epsilon-InSe, neutral selenium antisite on the indium site (site 2 of 2), 32-atom simulation cell, +2% equibiaxial strain parallel to (0001); PBE+D3(BJ); average outward relaxation of the first-neighbor shell around the defect: 0.009 Å; greatest distance moved by any host atom: 0.440 Å
Te$_{2}$Se$_{7}$ [P1, No. 1], neutral tellurium vacancy (site 1 of 2), 36-atom supercell; GGA-PBEsol; average outward relaxation of the first-neighbor shell around the defect: -0.115 Å; greatest distance moved by any host atom: 0.252 Å
Rb3NbO8 [I-42m], neutral Rb vacancy (8-fold site), 24-atom cell; GGA-PBE; average outward relaxation of the first-neighbor shell around the defect: 0.057 Å; greatest distance moved by any host atom: 0.213 Å
ecandrewsite (ZnTiO$_{3}$), neutral titanium vacancy, 40-atom supercell; GGA-PBEsol; average outward relaxation of the first-neighbor shell around the defect: 0.229 Å; greatest distance moved by any host atom: 0.305 Å
Mo2SSe2Te [P3m1], neutral Te-on-Se antisite (site 1 of 2), 24-atom cell; rev-vdW-DF2; average outward relaxation of the first-neighbor shell around the defect: 0.045 Å; greatest distance moved by any host atom: 0.047 Å
Ti$_{4}$Si$_{3}$Ge [P2/m, No. 10], neutral titanium antisite on the silicon site (site 2 of 3), 32-atom supercell; GGA-PBEsol; average outward relaxation of the first-neighbor shell around the defect: -0.003 Å; greatest distance moved by any host atom: 0.167 Å
Al3GaO6 [R-3], neutral Ga vacancy, 40-atom cell; GGA-PBE; average outward relaxation of the first-neighbor shell around the defect: 0.122 Å; greatest distance moved by any host atom: 0.131 Å
Ga$_{13}$C$_{2}$ [R-3m, No. 166], neutral gallium vacancy (next to 6 Ga), 30-atom supercell; GGA-PBEsol; average outward relaxation of the first-neighbor shell around the defect: -0.295 Å; greatest distance moved by any host atom: 0.727 Å
trigonal Zn3SSeTe [P3m1, No. 156], neutral zinc-site vacancy (next to 3 S and 1 Se), supercell of 24 atoms; GGA-PBE; average outward relaxation of the first-neighbor shell around the defect: -0.005 Å; greatest distance moved by any host atom: 0.150 Å
In$_{6}$P$_{3}$AsSb$_{2}$ [P3m1, No. 156], neutral antimony vacancy (site 2 of 2), 36-atom supercell; GGA-PBE; average outward relaxation of the first-neighbor shell around the defect: -0.320 Å; greatest distance moved by any host atom: 0.564 Å
K2NiF4-type Sr$_{2}$MnO$_{4}$, neutral manganese vacancy, 28-atom supercell; GGA-PBEsol; average outward relaxation of the first-neighbor shell around the defect: 0.185 Å; greatest distance moved by any host atom: 0.286 Å
SiGe5N8 [Cc], neutral Ge vacancy (site 3 of 5), 28-atom cell; GGA-PBEsol; average outward relaxation of the first-neighbor shell around the defect: 0.088 Å; greatest distance moved by any host atom: 0.289 Å
Hf3ZrO8 [I-42m], neutral Hf vacancy (site 1 of 2), 24-atom cell; GGA-PBEsol; average outward relaxation of the first-neighbor shell around the defect: 0.274 Å; greatest distance moved by any host atom: 0.360 Å
HfSnSSe$_{3}$ [P3m1, No. 156], neutral selenium vacancy (site 3 of 3), 24-atom supercell; r2SCAN+D3(BJ); average outward relaxation of the first-neighbor shell around the defect: 0.064 Å; greatest distance moved by any host atom: 0.064 Å
hcp Y [P63/mmc], neutral Y vacancy, 36-atom cell; r²SCAN; average outward relaxation of the first-neighbor shell around the defect: 0.018 Å; greatest distance moved by any host atom: 0.041 Å
Mg2Hg [Pnma], neutral Mg vacancy (site 1 of 2), 24-atom cell; GGA-PBEsol; average outward relaxation of the first-neighbor shell around the defect: -0.045 Å; greatest distance moved by any host atom: 0.223 Å